DFT results

1. SnCu3(0001) [P63/mmc]: r2SCAN+rVV10 specific surface energy 1.28 J/m²
2. Na2CuSbSe4 [I-4], (100) surface: r2SCAN specific surface energy 0.21 J/m²
3. Al3CuPN5(001) [P21]: r2SCAN specific surface energy 1.96 J/m²
4. BeO(10-14) [R3m]: r2SCAN specific surface energy 1.89 J/m²
5. GeSe(100) [Pnnm]: r2SCAN+D4 specific surface energy 0.28 J/m²
6. Pd4La3Sb4(103) [Immm]: r2SCAN specific surface energy 0.85 J/m²
7. Ca2PtSi3 [Fmmm], (010) surface: r2SCAN specific surface energy 1.18 J/m²
8. Ru14B9 [P63/mmc], (0001) surface: r2SCAN specific surface energy 2.68 J/m²